| Compound | Case | Functional | Remark | ¹⁷O quadrupole coupling constant (C_Q) [MHz] | EFG tensor asymmetry |
|---|---|---|---|---|---|
| a-InGaZnO4 at a low density of 5.53 g/cm³ | O atom (bonded to 2 Ga and 1 Zn; 3.85 Å from the defect) at an O vacancy holding one H (charge -1; as H on metal; the missing O was bonded to 1 In, 1 Ga and 1 Zn; nearest metals Zn at 1.8 Å, In at 2.4 Å, Ga at 2.8 Å, In at 2.9 Å and Zn at 3.0 Å) | r²SCAN | such values missed their lab check; a learned potential made the glass; metals trap two of the electrons, and in HSE06 such forms are almost never as stable as charge +1; includes a lasting rearrangement of the glass | 5.32 | 0.56 |